Computed values

Q: What does TM give for Ta2GaGe (space group R3m)?
A: The formation enthalpy is -0.16 eV per atom.